Simulation summary

We ran LDA on MgWO$_4$ in I4$_1$/amd, no. 141 and found that its hole conductivity effective mass (directional harmonic mean) is 3.140 mₑ.
We ran r2SCAN on Mg$_3$Zn$_3$SSe$_5$ in Cm, no. 8 and found that its shortest Zn nearest-neighbour distance is 2.389 Å and its maximum first-shell Zn–neighbour separation r$_{max}$ is 2.506 Å.